First-principles data

formula  space group  theory  volume [Å3/atom]
CdZnO2  R3m  SevenNet-l3i5 (machine-learned potential)  14.6